Ca3Ag4Au3 [P21/m] was studied in r²SCAN, where its mean atomic volume equals 22 Å³/atom.